Simulation summary

r²SCAN-D4/SMD//B3LYP-D4 gives Si–N bond scission by aqueous HF/HCl in the SiN_x model cluster Si(NH₂)F₂-NHSiH₃ (associative route in 1 M pre-associated etchant with 3 extra explicit solvent waters) (remark: this method missed its lab check) a TS4 free energy referenced to the infinitely separated reactants (Si–N bond rupture and H transfer, 25 °C) of -55.2 kJ mol⁻¹ and a ΔG of the product complex vs. separated reactants (25 °C) of -109.9 kJ mol⁻¹.